DFT results

Within r²SCAN, of the electrons alone, at long wavelengths, orthorhombic Mg3WN4 [#31] is found to have an optical refractive index of 2.137 and a birefringence magnitude of 0.078.
cubic Hf3Ni3Sb4 [#220] was studied in phonons at Γ and the response to a field (r²SCAN), where its ε_s (AMSET input) equals 43.8 and its effective polar-optical-phonon (POP) energy equals 20 meV.
The (0001) face of rhombohedral KHf4Se8 [#166] was studied in r²SCAN, where its workfunction equals 2.59 eV.
trigonal germanium nitride [#159] was studied in r²SCAN, where its largest principal value of the r2SCAN BTE lattice thermal conductivity tensor at 300 K equals 59.02 W m⁻¹ K⁻¹.
Within r²SCAN+rVV10, monoclinic SrRhBi [#14] is found to have a mass density of 8.15 g/cm3, a ΔE vs. competing phases of 62 meV atom⁻¹, a cohesive energy of 4.06 eV per atom and a Fermi-level density of states of 0.25 per eV per atom.
Within r²SCAN, intrinsic part, bands filled at 300 K, monoclinic Y2Mo3Ge4 [#14] is found to have a spin Hall conductivity σ_SH from the r2SCAN meta-GGA of -130 ħ/e S/cm and a σ_SH (r2SCAN, spin ∥ spin current) of 229 ħ/e S/cm.
hexagonal TiMoN2 [#187] was studied in r²SCAN (remark: the magnetic order is undecided), where its maximum magnetic moment on an individual atom equals 0.16 μB, its volume magnetization μ_0M equals 0.10 T, its absolute value of the spin polarization at E_F equals 24 % and its E(lowest non-FM order) − E(FM) equals 0.2 meV per magnetic atom.
Cu2CoSiO5 [C2/m] was studied in r²SCAN+U, where its maximum phonon frequency ω_max at the Gamma point (no NAC) equals 964 cm⁻¹, its ratio of strongest-line to total infrared intensity (I_max/I_tot) equals 17 %, its IR intensity of the strongest mode equals 873 km/mol per formula unit and its total IR intensity per unit volume equals 50.83 km/mol per Å³.